DFT results

* CaNi2Si2 in I4/mmm, (001) surface: the study of adsorption in the RPA (on RPBE's orbitals and structures) RPA energy of atop CO relative to its most stable non-atop site 0.70 eV
* tetragonal SnZn₁₂Mg₃Se₁₆ in No. 119: r2SCANh computed electronic band gap 0.90 eV
* monoclinic Ga₂Mn₃O₈ in No. 12, (201)-oriented surface: r2SCAN+U+rVV10 surface energy σ 1.31 J m-2
* ZrTe in P-6m2: DFT (r2SCAN) rigidity modulus 58 GPa, modulus of elasticity 147 GPa
* monoclinic CuGeSiP₃ in No. 8: r2SCAN+rVV10 V/N 18.3 Å3/atom
* tetragonal Ru₅Fe₁₁ in No. 123: DFT (r2SCAN) V/N 12.6 Å3/atom
* hexagonal C₆O₃N₆ in No. 176: r2SCAN+rVV10 lattice energy (E_latt) 101.8 kJ mol⁻¹
* Hf3NiGe3 in C2/m: DFT (r2SCAN) enthalpy of formation -0.74 eV/atom